Computed values

| compound | space group | system | functional | remark | result |
|---|---|---|---|---|---|
| AgInTe₄Zn₂ | I4̄ | temperature: 300 | Boltzmann equation in r²SCAN | - | κ_l,avg (300 K, phonon BTE, r2SCAN) 3.79 W/m·K; minimum principal component of κ_ph(300 K) from the BTE at the r²SCAN level 3.73 W/m·K; κ_L,max/κ_L,min at 300 K (r2SCAN, BTE) 1.03; r2SCAN BTE mode-averaged phonon linewidth normalized by frequency at 300 K 1.64 %; relative coherence contribution to the lattice thermal conductivity at 300 K (BTE, r2SCAN) 2.28 % |
| AgCdCuSiTe₄ | I4̄ | temperature: 300 | Boltzmann equation in r²SCAN | - | κ_l,avg (300 K, phonon BTE, r2SCAN) 2.11 W/m·K; minimum principal component of κ_ph(300 K) from the BTE at the r²SCAN level 2.09 W/m·K; κ_L,max/κ_L,min at 300 K (r2SCAN, BTE) 1.01; r2SCAN BTE mode-averaged phonon linewidth normalized by frequency at 300 K 2.89 %; relative coherence contribution to the lattice thermal conductivity at 300 K (BTE, r2SCAN) 4.06 % |
| BaTi2Nb2O6 | I4/mmm | temperature: 300 | Boltzmann equation in r²SCAN | without scattering by electrons; metallic, and in good metals electrons carry most of the heat; the lattice part leaves out scattering by electrons, so may be too high | κ_l,avg (300 K, phonon BTE, r2SCAN) 6.91 W/m·K; minimum over directions of the r2SCAN lattice thermal conductivity (LTC) at 300 K 5.08 W/m·K; ratio of the largest to the smallest principal lattice thermal conductivity at 300 K calculated with r2SCAN 1.54 |
| ordered Mg₀.₇₅Cd₀.₂₅Te | P4̄3m | temperature: 300 | Boltzmann equation in r²SCAN+rVV10 | - | κ_l,avg (300 K, phonon BTE, r2SCAN) 6.66 W/m·K; lattice thermal conductivity along the least conductive direction at 300 K (dispersion-corrected r2SCAN) 6.70 W/m·K; κ_L,max/κ_L,min at 300 K (r2SCAN, BTE) 1.00; r2SCAN BTE mode-averaged phonon linewidth normalized by frequency at 300 K 1.10 %; relative coherence contribution to the lattice thermal conductivity at 300 K (BTE, r2SCAN) 1.00 % |